Simulation summary

## Rh5CoAl4, (110) film, about 8 Å thick, with Ga for the outermost Al
HSE06 results
average DOS within approximately ±0.2 eV of the Fermi level: 0.304 states/eV per atom
near-EF spin polarization: 0.05 %
maximum atom-resolved spin moment: 2.469 μ_B

## Mg-In-Ga compound Mg5In6Ga [Immm, No. 71], (001) facet, 6.7-Å-thick slab
PBEsol results
average DOS within approximately ±0.2 eV of the Fermi level: 0.611 states/eV per atom

## Mo-Ir compound MoIr8 [I4/mmm, No. 139], (100) facet, 8.1-Å-thick slab
HSE06 results
average DOS within approximately ±0.2 eV of the Fermi level: 0.712 states/eV per atom

## cobalt gallium germanide (Co5Ga4Ge) [P4/mmm, No. 123], (101) facet, 11.1-Å-thick slab
r²SCAN results
average DOS within approximately ±0.2 eV of the Fermi level: 0.417 states/eV per atom
near-EF spin polarization: 14.87 %
maximum atom-resolved spin moment: 1.813 μ_B

## Y4SnC2Bi [P-6m2, No. 187]
r²SCAN+D3(BJ)-ATM results
average DOS within approximately ±0.2 eV of the Fermi level: 0.332 states/eV per atom

## Sc4RhPd3 [P4/mmm], (110) surface, 11.3 Å film
r²SCAN results
remark: doubtful
average DOS within approximately ±0.2 eV of the Fermi level: 0.601 states/eV per atom

## NiAs-type ScTe(11-20) surface [P63/mmc, No. 194], 6.1-Å-thick slab
r²SCAN results
average DOS within approximately ±0.2 eV of the Fermi level: 0.698 states/eV per atom

## HfTi3Mn2 [P4/mmm], (110) surface, 8.5 Å film
HISS results
average DOS within approximately ±0.2 eV of the Fermi level: 0.631 states/eV per atom